anatase-phase TiO2 in which silicon replaces 1 of the titanium atoms in 8 formula units, P-42m film, (101) orientation, biaxial strain of 0%, with a, b, c as in ideal anatase; PBEsol on r2SCAN+rVV10 geometries (remark: not checked against measurements); mean Born effective charge of O along a: -3.04 e; mean Born effective charge of O along b: -3.04 e; mean Born effective charge of O along c: -2.71 e
InGaZnO4 in P2/m, Li on Zn's site next to Sn on In's site, with its cations ordered, in its lowest form at each charge; HSE06 (remark: the pair may not be bound; the supercell may bias an open shell's anisotropy; not checked against measurements); change in formation energy at a hydrostatic volume change of -1.5% (charge +2, Fermi level at the valence band top): 55 meV; change in formation energy at a hydrostatic volume change of +1.5% (charge +2, Fermi level at the valence band top): -64 meV; change in formation energy at -2% biaxial strain in the (001) plane (charge +2, Fermi level at the valence band top): -272 meV; change in formation energy at +2% biaxial strain in the (001) plane (charge +2, Fermi level at the valence band top): 317 meV; change in formation energy at -1% strain under uniaxial stress along [100] (charge +2, Fermi level at the valence band top): -27 meV; change in formation energy at +1% strain under uniaxial stress along [100] (charge +2, Fermi level at the valence band top): 27 meV
surface step CH2C* + O* → CHC* + OH* on the (0001) face of cobalt; harmonic transition-state theory on RPBE//rev-vdW-DF2; log10 of the forward rate constant in s⁻¹ (200 °C, per site at unit coverages): -1.3; log10 of the forward rate constant in s⁻¹ (300 °C, per site at unit coverages): 1.2; log10 of the forward rate constant in s⁻¹ (400 °C, per site at unit coverages): 3.0; log10 of the backward rate constant in s⁻¹ (300 °C, per site at unit coverages): 2.7
Mo(110) (clean surface), C atom (bonded to 2 C and N, and to Mo of the surface; C-C 1.41 to 1.45 Å, C-N 1.43 Å, C-surface Mo 2.47 Å) of intact adsorbed benzotriazole, areal coverage of 0.89 per square nanometer; RPBE ΔSCF on r2SCAN+rVV10 geometries (remark: not checked against measurements); core-level C 1s binding-energy shift (relative to C bonded to N and 2 C in gaseous benzotriazole, 1.36, 1.39 and 1.41 Å from its heavy neighbours, after adding the adsorbate-free surface's work function): -1.50 eV
Si2 on tetragonal WSi2(112) with Si termination; rev-vdW-DF2 (remark: this method missed its lab check; the surface itself rearranges); formation energy (against SiH4(g) and H2(g)): -0.51 eV
graphite(0001) surface, one impact of a neutral 36 eV Ar atom, at normal incidence, aiming point 0.1 Å from the center of the largest gap between surface atoms, line of incidence 1.32 and 1.36 Å from two surface C atoms, substrate at 0 K, depths relative to the highest substrate atom, positive into the substrate; r2SCAN molecular dynamics (remark: one trajectory, not a mean); kinetic energy of the slab (at 1 fs): 0.00 eV; kinetic energy of the slab (at 5.9 fs): 0.00 eV; kinetic energy of the slab (at 10.9 fs): 0.07 eV; kinetic energy of the slab (at 16.6 fs): 1.77 eV; kinetic energy of the slab (at 19.4 fs): 4.57 eV; kinetic energy of the slab (at 37.2 fs): 14.27 eV
amorphous In-Zn oxide (In:Zn = 1:1), Zn atom (bonded to 4 O at 1.94 to 2.10 Å), defect-free, quenched sample 3; r2SCAN with semicore states (remark: such values missed their lab check; a learned potential made the glass; the sign means little, as η is near 1); quadrupole coupling C_Q of ⁶⁷Zn: 25.3 MHz
amorphous indium gallium zinc oxide with an atomic ratio of In:Ga:Zn = 4:2:3, Ga atom (bonded to 5 O; 2.48 Å from the defect) at interstitial H (charge +1; as a hydroxyl; nearest metals Zn at 2.3 Å, In at 2.4 Å, Ga at 2.5 Å, Zn at 2.7 Å and In at 3.0 Å); r²SCAN (remark: not checked against measurements; a learned potential made the glass; includes a lasting rearrangement of the glass; without the cell's charged background, about 0.2 eV higher per unit of positive charge; with the core hole its sign may differ); initial-state Ga 1s binding-energy shift (relative to its element's mean in the defect-free film): -0.28 eV; initial-state Ga 1s binding-energy shift (relative to the same atom without the defect): -0.03 eV
sp²-bonded amorphous BN with a single Na interstitial, electron chemical potential at midgap; HSE06 on r2SCAN geometries (remark: not checked against measurements; the glass is a bond-switching model); most stable charge state: 1 e
HfO2:Sr (Pca2₁, 3.12% cation-site substitution, 1.56% of O sites vacant for charge balance), (001) film, +1% biaxial strain, Hf31SrO63 SQS cell, homogeneous polarization switching with polar and spacer layers interchanged; r²SCAN (remark: the same calculation in r2SCAN+rVV10 missed its lab check; real films switch at far lower fields); intrinsic coercive field from the path's steepest slope (forward): 19.6 MV/cm; intrinsic coercive field from the path's steepest slope (backward): 15.1 MV/cm
gas-phase dissociative electron attachment e⁻ + Sn(hmds) → Sn + hmds⁻, hmds: bis(trimethylsilyl)amido; r2SCAN-D4//ωB97X-D3(BJ) (remark: not checked against measurements; an atom's spin-orbit lowering may be too small); thermochemical threshold energy at 0 K: 0.66 eV
ZrO2:Ba (Pca2₁, 3.12% cation-site substitution, 1.56% of O sites vacant for charge balance), (111) film, in-plane biaxial strain +2%, a single quasi-random Zr31BaO63 configuration; GGA-PBEsol (remark: not checked against measurements); mean static permittivity (at fixed strain): 29.4; static permittivity normal to the film (at fixed strain): 28.0; mean optical permittivity: 5.46; static permittivity along the long axis a (at fixed strain): 24.6; static permittivity along b (at fixed strain): 31.5; static permittivity along the polar axis c (at fixed strain): 32.2
Ta-capped fcc Rh(100) (thin cap, melt-quenched), layer with 26 atoms nm⁻², mean of 2 structures, cell cross-section 116 Å²; PBEsol + Boltzmann transport (remark: the same calculation in r2SCAN missed its lab check; a learned potential made the layer; so thin a layer can crystallize, which makes the result depend on the cell); diffuseness 1 - p of electron scattering (share of drift momentum lost, 0 if specular): 0.734; added resistivity times thickness per surface of a thick film: 4.92 μΩ cm nm
lone Ru adatom on otherwise adsorbate-free α-Al2O3(0001); transition-state theory on HSE06//r2SCAN+rVV10 with r2SCAN+rVV10's prefactor (remark: the same calculation in r2SCAN+rVV10 missed its lab check on barriers; assumes that the spin changes freely along the path; functionals disagree on its spin); rate per path of hopping in the easiest direction (25 °C): 6.7e+07 s⁻¹; rate per path of hopping in the easiest direction (100 °C): 5.5e+08 s⁻¹; rate per path of hopping in the easiest direction (250 °C): 6.1e+09 s⁻¹; rate per path of hopping in the easiest direction (400 °C): 2.3e+10 s⁻¹
gas-phase dissociative ionization e⁻ + Mg(NH2)(OiPr) → Mg(NH2)⁺ + OiPr + 2 e⁻; B2GP-PLYP-D3(BJ)//ωB97X-D3(BJ) (remark: not checked against measurements); thermochemical threshold energy at 0 K: 11.31 eV
H interstitial near the amorphous HfO2/amorphous InGa3Zn2O8 interface, depth of 0.6 Å in amorphous InGa3Zn2O8 from interface 2, 1 O neighbor(s) in charge state +1, 1 Ga and 1 Hf neighbor(s) in charge state -1; HSE06 (remark: one site in one model); net spin moment (charge state +1): 0.00 μB; length of the H atom's shortest bond, to O (charge state +1): 1.025 Å; intrinsic atomic orbital (IAO) charge of the H atom (charge state +1): 0.36 e